First-principles data

We ran DFT-r2SCAN on AgMnS₂ (space group P6₃/mmc) (remark: doubtful: it relaxed to a cell whose proportions differ from the given one's by over 8%) and found that its reflectivity R(λ = 589 nm) is 25.86 %, its refractive index at 589 nm is 2.816, its absorption index k at 589 nm is 0.795, its refractive index at 193 nm is 1.154 and its absorption index k at 193 nm is 1.175.
We ran MVS on Hf₆PtAl₂ (space group P6̄2m) (uniaxial [11̄00] strain of +1.6%) and found that its reflectivity R(λ = 589 nm) is 48.26 %, its refractive index at 589 nm is 3.565, its absorption index k at 589 nm is 2.593, its refractive index at 193 nm is 1.653 and its absorption index k at 193 nm is 1.928.
We ran DFT-r2SCAN on TaTi₃Bi₂P₂ (space group P3m1) and found that its reflectivity R(λ = 589 nm) is 47.96 %, its refractive index at 589 nm is 3.148, its absorption index k at 589 nm is 2.644, its refractive index at 193 nm is 1.702 and its absorption index k at 193 nm is 2.380.
We ran DFT-PBEsol on RuNi₈ (space group I4/mmm) and found that its reflectivity R(λ = 589 nm) is 71.72 %, its refractive index at 589 nm is 2.417, its absorption index k at 589 nm is 4.744, its refractive index at 193 nm is 1.185 and its absorption index k at 193 nm is 2.118.
When PrMo₂Si₂C (space group P4/mmm) is calculated with DFT-PBEsol, the reflectivity R(λ = 589 nm) is 51.45 %, the refractive index at 589 nm is 3.255, the absorption index k at 589 nm is 2.952, the refractive index at 193 nm is 1.977 and the absorption index k at 193 nm is 2.415.
We ran TASK on ordered SnS₀.₂Se₀.₈ (space group C2/m) (pressurized to 1.5 GPa) and found that its reflectivity R(λ = 589 nm) is 55.02 %, its refractive index at 589 nm is 5.143, its absorption index k at 589 nm is 2.829, its refractive index at 193 nm is 0.889 and its absorption index k at 193 nm is 1.849.
We ran DFT-r2SCAN on Cd₂In₃MnS₈ (space group R3̄m) (with the lattice vectors of Mg₂In₃MnS₈) and found that its reflectivity R(λ = 589 nm) is 19.21 %, its refractive index at 589 nm is 2.540, its absorption index k at 589 nm is 0.211, its refractive index at 193 nm is 2.402 and its absorption index k at 193 nm is 1.807.
When TiWNiAl5 (space group P2) (+3% uniaxial strain along [010], other dimensions held) is calculated with DFT-r2SCAN, the reflectivity R(λ = 589 nm) is 47.74 %, the refractive index at 589 nm is 3.498, the absorption index k at 589 nm is 2.558, the refractive index at 193 nm is 1.674 and the absorption index k at 193 nm is 2.849.
We ran DFT-PBEsol on LuCuCoP2 (space group I-4m2) (on the lattice of LaCuCoP2) and found that its reflectivity R(λ = 589 nm) is 42.57 %, its refractive index at 589 nm is 2.851, its absorption index k at 589 nm is 2.242, its refractive index at 193 nm is 1.940 and its absorption index k at 193 nm is 2.323.
When Co₅PdAl₆ (space group Cmmm) is calculated with DFT-r2SCAN, the reflectivity R(λ = 589 nm) is 42.56 %, the refractive index at 589 nm is 2.646, the absorption index k at 589 nm is 2.266, the refractive index at 193 nm is 2.410 and the absorption index k at 193 nm is 2.195.
When purple gold (AuAl₂) ([001]–[110] shear strain: +4.5%) is calculated with rMS-RPBEl, the reflectivity R(λ = 589 nm) is 22.61 %, the refractive index at 589 nm is 1.897, the absorption index k at 589 nm is 1.188, the refractive index at 193 nm is 0.802 and the absorption index k at 193 nm is 1.930.
We ran DFT-r2SCAN on ordered CdS₀.₄Se₀.₂Te₀.₄ (space group I4mm) and found that its reflectivity R(λ = 589 nm) is 27.14 %, its refractive index at 589 nm is 3.148, its absorption index k at 589 nm is 0.274, its refractive index at 193 nm is 1.747 and its absorption index k at 193 nm is 1.728.
When MnPt6In (space group P4/mmm) (+3.6% shear strain between [110] and [001]) is calculated with DFT-r2SCAN, the reflectivity R(λ = 589 nm) is 59.87 %, the refractive index at 589 nm is 3.407, the absorption index k at 589 nm is 3.813, the refractive index at 193 nm is 1.623 and the absorption index k at 193 nm is 1.742.
When cubic antiperovskite Ca3GeO (space group Pm-3m) (+3% biaxial strain in the (001) plane) is calculated with DFT (LDA), the reflectivity R(λ = 589 nm) is 39.25 %, the refractive index at 589 nm is 3.349, the absorption index k at 589 nm is 1.771, the refractive index at 193 nm is 0.803 and the absorption index k at 193 nm is 1.442.
When W₂Ir₃Co₃ (space group Pm) is calculated with DFT-r2SCAN, the reflectivity R(λ = 589 nm) is 61.31 %, the refractive index at 589 nm is 5.475, the absorption index k at 589 nm is 3.832, the refractive index at 193 nm is 1.251 and the absorption index k at 193 nm is 2.568.
We ran rev-vdW-DF2 on FeCoSe (space group P3̄m1) and found that its reflectivity R(λ = 589 nm) is 55.26 %, its refractive index at 589 nm is 3.030, its absorption index k at 589 nm is 3.294, its refractive index at 193 nm is 1.558 and its absorption index k at 193 nm is 1.823.
We ran HSE06+BSE on SrPbHf2O6 (space group Imm2) (+1.5% biaxial strain in the (100) plane) and found that its reflectivity R(λ = 589 nm) is 16.75 % and its refractive index at 589 nm is 2.386.
We ran DFT-PBEsol on Co3BiO8 (space group R-3m) (at 20 GPa) and found that its reflectivity R(λ = 589 nm) is 38.24 %, its refractive index at 589 nm is 3.670, its absorption index k at 589 nm is 1.401, its refractive index at 193 nm is 1.276 and its absorption index k at 193 nm is 1.262.
When Ru7Pt (space group P4/mmm) is calculated with DFT (LDA), the reflectivity R(λ = 589 nm) is 72.12 %, the absorption index k at 589 nm is 5.383, the refractive index at 193 nm is 0.782 and the absorption index k at 193 nm is 2.144.
We ran DFT-PBEsol on MgTiCdGa (space group Pmmm) and found that its reflectivity R(λ = 589 nm) is 47.90 %, its refractive index at 589 nm is 3.197, its absorption index k at 589 nm is 2.633, its refractive index at 193 nm is 0.587 and its absorption index k at 193 nm is 2.433.
When Ga₂Al₄As₃Bi₃ (space group P3m1) is calculated with r2SCAN+D3(BJ), the reflectivity R(λ = 589 nm) is 38.83 %, the refractive index at 589 nm is 4.106, the absorption index k at 589 nm is 0.883, the refractive index at 193 nm is 1.029 and the absorption index k at 193 nm is 2.450.
We ran r2SCAN+D4 on ordered HgSe₀.₇₅S₀.₂₅ (space group Pm) (remark: doubtful: the cells may differ in a second way, such as a distortion that only some of them made, so their differences needn't come from the stated change) and found that its reflectivity R(λ = 589 nm) is 30.14 %.
We ran DFT-r2SCAN on MgPd₃ (space group Pmmn) and found that its reflectivity R(λ = 589 nm) is 58.91 %, its absorption index k at 589 nm is 3.525, its refractive index at 193 nm is 0.819 and its absorption index k at 193 nm is 1.456.
When Zr2WSi2 (space group P4/mbm) is calculated with DFT (LDA), the reflectivity R(λ = 589 nm) is 52.82 %, the refractive index at 589 nm is 3.655, the absorption index k at 589 nm is 3.053, the refractive index at 193 nm is 2.368 and the absorption index k at 193 nm is 2.694.